CdTe, +1.5% equibiaxial strain in (001) by bond-order (force field) → strain energy E_s 2.249 meV per atom, average in-plane stress (tensile positive) 0.699 GPa